We ran ωB97X-D3(BJ) on an intermediate complex in the ligand exchange TaF5 + Al(CH3)2Cl → TaClF4 + Al(CH3)2F in the gas phase (singlet, both breaking and forming bonds present) and found that its molar entropy at 298 K and 1 bar referenced to the isolated reactants is -177.5 J/(mol K) and its sum of Hirshfeld atomic charges Σq over the fragment from reactant 1 is -0.07 e.

When an intermediate complex in the ligand exchange AlH(CH3)2 + AlI3 → AlH(CH3)I + Al(CH3)I2 in the gas phase (singlet, both breaking and forming bonds present) is calculated with ωB97X-D3(BJ), the molar entropy at 298 K and 1 bar referenced to the isolated reactants is -183.6 J/(mol K), the d(Al–Al) of the additional bond between the reactants is 2.82 angstrom, the MBO of the additional inter-reactant Al–Al bond is 0.16 and the sum of Hirshfeld atomic charges Σq over the fragment from reactant 1 is 0.04 e.